Formula & Case & Theory & Remark & Result \\
\hline
bare anatase-phase TiO$_2$ (101) substrate & Cl atom (bonded to Zr, and to Ti of the surface; one of 3 alike) of intact adsorbed ZrCl4, coverage 0.86 per nm² & r2SCAN ΔSCF on r2SCAN+rVV10 geometries & its lab check passed, but had no case like this & Cl 2p3/2 binding energy (referenced to the vacuum level of the adsorbate-free surface, calibrated to one measured line) 203.78 eV \\
pristine CoSi$_2$(111) terminated by a complete Si–Co–Si triple layer & Cl atom (in Cl2MoO; bonded to Mo) of reacted MoOCl4 (split into Cl2MoO (on Co and Si), Cl (on Si) and Cl (on Co and Si)), coverage 0.91 per nm² & RPBE ΔSCF on r2SCAN+rVV10 geometries & its lab check passed, but had no case like this; other products may be lower & BE(Cl 2p3/2) relative to the Fermi edge with single-line experimental calibration 197.82 eV \\
(2×1)-reconstructed Ge(100) surface with one Ge–OH and one Ge–H per dimer, all Ge–OH on the same side of the row & Cl atom (bonded to Ge of the surface; accepting an H bond from O) of reacted HfCl4 (split into Cl3HHfO (with OH from the slab, on O) and Cl (on Ge)), coverage 0.78 per nm² & PBEsol ΔSCF on r2SCAN+rVV10 geometries & its lab check passed, but had no case like this; other products may be lower & Cl 2p3/2 binding energy (referenced to the vacuum level of the adsorbate-free surface, calibrated to one measured line) 203.41 eV \\
clean MgO(100) surface & Cl atom (in Cl3Si; bonded to Si; Cl-Si 2.11 Å) of the adsorbed product of the step Si2Cl6 → SiCl3* + SiCl3* (SiCl3 = trichlorosilyl), coverage 0.71 per nm² & HSE06 ΔSCF on r2SCAN+rVV10 geometries & its lab check passed, but had no case like this; the product may have lower forms & Cl 2p3/2 binding energy (referenced to the vacuum level of the adsorbate-free surface, calibrated to one measured line) 202.97 eV \\
pristine ($\bar{1}$11) facet of m-HfO$_2$ & Cl atom (in Cl3Si; bonded to Si; one of 2 alike) of the adsorbed product of the step SiCl4 → SiCl3* + Cl*, coverage 0.76 per nm² & HSE06 ΔSCF on r2SCAN+rVV10 geometries & its lab check passed, but had no case like this; the product may have lower forms & Cl 2p3/2 binding energy (referenced to the vacuum level of the adsorbate-free surface, calibrated to one measured line) 205.65 eV \\
Si0.5Ge0.5(100)-(2×1), with one H on each dimer atom & Cl atom (in Cl3Ga; bonded to Ga; one of 2 alike) of reacted GaCl3 (inserted into a surface Ge-Si bond), coverage 0.82 per nm² & PBEsol ΔSCF on r2SCAN+rVV10 geometries & its lab check passed, but had no case like this; one random arrangement of the alloy; other products may be lower & Cl 2p3/2 binding energy (referenced to the vacuum level of the adsorbate-free surface, calibrated to one measured line) 203.15 eV \\
bare 4H-SiC(11-20) & Cl atom (in BCl2; bonded to B, and to Si of the surface) of reacted BCl3 (split into BCl2 (on C and Si) and Cl (on Si)), coverage 0.93 per nm² & r2SCAN ΔSCF on r2SCAN+rVV10 geometries & its lab check passed, but had no case like this; other products may be lower & Cl 2p3/2 binding energy (referenced to the vacuum level of the adsorbate-free surface, calibrated to one measured line) 206.29 eV \\
bare (0001)-oriented slab of hexagonal La$_2$O$_3$ & Cl atom (in ClH2Si; bonded to Si, and to La of the surface) of reacted SiH2Cl2 (split into ClH2Si (on La and O) and Cl (on La)), coverage 0.83 per nm² & HSE06 ΔSCF on r2SCAN+rVV10 geometries & its lab check passed, but had no case like this; other products may be lower; a little less sure, as it converged slowly & Cl 2p3/2 binding energy (referenced to the vacuum level of the adsorbate-free surface, calibrated to one measured line) 204.39 eV \\